Calculated properties

| Crystal | Symmetry | Method | Result |
|---|---|---|---|
| Na3La2PaS6 | C2/m | r²SCAN | first-neighbor distance r(Pa–S) 2.79 Å; first-neighbor distance r(La–S) 2.91 Å; first-neighbor distance r(Na–S) 2.91 Å |
| LaBO3 | Cmcm | r²SCAN | calculated minimum direct energy gap 5.23 eV |
| Zr4PdCu3 | Cm, monoclinic | r²SCAN | ħω_p 2.10 eV; square root of the mean-square Fermi velocity 2.13 ×10⁵ m/s; figure of merit ρ_0λ 25.2 ×10⁻¹⁶ Ω m²; plasma frequency along the direction where it is lowest 1.83 eV; largest intraband plasma frequency 2.22 eV; resistivity × MFP along the best axis 21.0 ×10⁻¹⁶ Ω m² |
| VCr4Ga | C2/m | r²SCAN | bulk elastic modulus 111 GPa |
| CrPaF6 | I4/mmm | r2SCAN+U | average Bader volume of Cr 10.2 Å3; average Bader volume of Pa 18.5 Å3; average Bader volume of F 17.3 Å3 |
| Cs2RbMnF6 | I4/m, tetragonal | r2SCAN+U | E_form -3.00 eV atom⁻¹ |
| La6CoRh2Au | R3, rhombohedral | r²SCAN | volume-normalized absorption cross section of a small nanosphere in water (400–700 nm) 17 μm²/μm³; volume-normalized absorption cross section of a small nanosphere in water (700–1350 nm) 5.5 μm²/μm³ |
| LaH2At | Pmmn | r²SCAN | H quadrupolar coupling magnitude 0.023 MHz; H NQR frequency ν_NQR (highest line) 0.019 MHz; EFG V_zz (At) 32.7 ×10²¹ V/m²; electric field gradient asymmetry η at the astatine nucleus 0.04 |